Relaxed structures from a DFT study of Al on Si's site next to S on O's site in SiO2 (P3221)

They can include metastable forms, forms that only their symmetry keeps from distorting, and reference structures, such as a clean host or a free molecule. Many lattices were held, and may come from another functional. Learned potentials proposed many of the starting structures, and made any amorphous part.

A supercell with the defect (1 Al, 95 O, 1 S and 47 Si atoms, charge +3), relaxed in r2SCAN:
144
Lattice="-12.2981 4.2602 0 -2.4596 -12.7805 0 7.3788 4.2602 10.8321" pbc="T T T"
Si -3.744 -6.154 0.025
Si -1.206 -1.957 0.016
Si -8.503 2.247 0.066
O -4.676 -10.261 0.612
O -7.059 -6.005 0.611
O -4.722 -1.793 0.646
O -2.321 -5.761 0.731
O -7.07 2.482 0.719
O -12.043 2.552 0.666
Al -12.958 -4.539 0.76
O -12.344 -2.798 0.759
O -11.868 -5.773 0.894
O -9.826 -1.858 0.898
O -2.226 -11.13 1.025
O -7.242 -2.473 1.066
O -2.235 -2.494 1.137
O -9.582 1.736 1.132
O -9.477 -6.772 1.185
O -4.654 -6.762 1.197
O -4.622 1.748 1.217
Si -1.286 -6.412 1.726
Si -3.75 -10.858 1.768
Si -6.133 -6.528 1.825
Si -3.701 -2.282 1.794
Si -11.024 2.013 1.804
Si -10.881 -6.534 1.928
Si -8.608 -2.313 1.886
Si -6.074 1.962 1.889
O -1.703 -8.018 2.126
O -11.49 -7.947 2.409
O -6.645 -7.927 2.434
O -4.197 -3.677 2.443
O 0.744 -3.65 2.402
O -1.748 0.546 2.41
O -9.003 -3.732 2.54
O -6.613 0.572 2.497
O -3.468 -9.748 2.899
O -0.888 -5.57 2.981
O -6.068 -5.43 3.009
O -8.499 -1.181 3.025
O -3.639 -1.17 2.97
O 1.385 -1.155 2.983
O -6.019 3.076 3.056
O -10.773 -5.552 3.21
Si -2.575 -8.581 3.524
Si -7.547 -8.525 3.639
Si -5.122 -4.279 3.626
Si -0.085 -4.282 3.622
Si -2.678 -0.055 3.613
Si -9.95 4.244 3.608
Si -7.57 -0.024 3.658
Si -9.899 -4.312 3.756
O -3.403 -7.332 4.075
O -1.134 -3.228 4.228
O 1.427 1.162 4.224
O -8.463 -7.36 4.281
O -10.906 -3.151 4.269
O -6.039 -3.136 4.302
O -8.513 1.131 4.272
O -3.539 1.141 4.262
O -1.506 -9.095 4.587
O -1.699 -0.693 4.726
O -4.157 -4.913 4.769
O 0.869 -4.867 4.769
O -6.653 -0.627 4.848
O -9.028 3.645 4.79
O -4.105 3.666 4.787
O -8.958 -4.833 4.958
Si -3.551 -6.288 5.336
Si 1.359 -6.264 5.412
Si -1.146 -2.065 5.362
Si -6.074 -2 5.448
Si -8.527 2.254 5.435
Si -3.579 2.276 5.416
Si 1.423 2.315 5.355
Si -8.492 -6.287 5.489
O 0.335 -1.846 5.948
O -2.098 -6.036 5.973
O -9.451 -1.789 5.993
O -4.583 -1.738 6.015
O -2.102 2.518 6.015
O 2.873 2.552 6.006
O -7.006 -6.106 6.099
O -7.047 2.44 6.055
O -4.526 -6.881 6.498
O 0.388 1.945 6.532
O 0.367 -6.7 6.609
O -2.126 -2.536 6.569
O 2.796 -2.471 6.645
O -4.556 1.792 6.613
O -6.995 -2.481 6.707
O -7.019 5.973 6.658
Si -5.968 -6.645 7.184
Si -1.12 -6.484 7.191
Si -8.516 -2.251 7.209
Si 1.29 -2.255 7.19
Si -3.556 -2.144 7.173
Si -6.024 2.031 7.222
Si 3.794 2.005 7.225
Si -1.075 2.086 7.186
O -1.648 -7.865 7.831
O 3.178 0.647 7.834
O -1.503 0.668 7.837
O 3.25 -7.849 7.919
O 0.791 -3.627 7.877
O -4.158 -3.453 7.957
O -6.485 0.649 7.964
O -4.025 4.826 7.953
O -1.155 -5.336 8.333
O 3.788 -5.303 8.319
O 1.249 -1.079 8.3
O -3.468 -1.015 8.303
O -5.83 -5.468 8.353
O 3.847 3.121 8.395
O -6.018 3.165 8.378
O -1.097 3.199 8.365
Si -4.789 -4.46 8.95
Si 2.27 -8.485 9.041
Si -0.201 -4.217 9.008
Si -7.581 0.069 8.961
Si -2.475 0.065 8.963
Si 2.175 0.064 8.956
Si -5.1 4.305 9.045
Si -0.142 4.338 8.998
O -3.46 1.226 9.54
O -1.134 -3.053 9.625
O 1.262 1.228 9.59
O -6.007 5.489 9.639
O -1.068 5.532 9.609
O 1.301 -7.356 9.66
O 3.947 -3.087 9.8
O 3.068 -0.593 10.146
O 0.677 -4.863 10.207
O -6.632 -0.811 10.172
O -1.683 -0.564 10.215
O 0.736 3.731 10.208
O 5.685 3.719 10.229
O -4.087 -4.8 10.308
S -6.963 -2.555 10.271
O -4.278 3.651 10.299
Si -3.668 2.247 10.743
Si 1.209 -6.247 10.827
Si -1.151 -1.968 10.826
Si 1.206 2.302 10.8
